[r2SCAN + dilute-defect thermodynamics] AlCu3 (Pmmn, no. 59), 0.2 at.% off stoichiometry on the Cu-rich side, lattice constants a < b (remark: this method missed its lab check on diffusion in compounds): Q_eff for Al vacancy-mediated diffusion, ∥ b, 300 °C (E_f + E_m) = 2.21 eV, Q_eff for Cu vacancy-mediated diffusion, ∥ b, 300 °C (E_f + E_m) = 1.98 eV, Arrhenius activation energy of D_b for the Cu antisite-vacancy pair at 300 °C, including defect formation and migration = 2.02 eV, effective activation energy for diffusion via Cu interstitials along the b axis at 300 °C (formation + migration) = 3.22 eV
[transition-state theory on ωB97M-V//r2SCAN+rVV10] a-HfO2 with a surface OH coverage of 6.7 per nm², reaction SiMe3(NHSiMe3) → SiMe3* + NHSiMe3* (SiMe3(NHSiMe3) = hexamethyldisilazane), 1.19 nm² supercell, gas pressure 10 Pa (remark: r2SCAN+rVV10 missed its lab check on sticking probabilities; a product has no bond to the surface, and might desorb; one patch of a glass that a learned potential made; the product can fall back, so it assumes a further step that takes 1 s; with estimated vibrations): common logarithm of the net per-site reaction rate in s⁻¹ at 150 °C, competition from other reactions ignored = -6.9, common logarithm of the net per-site reaction rate in s⁻¹ at 250 °C, competition from other reactions ignored = -8.7, common logarithm of the net per-site reaction rate in s⁻¹ at 350 °C, competition from other reactions ignored = -10.0, common logarithm of the net per-site reaction rate in s⁻¹ at 450 °C, competition from other reactions ignored = -10.9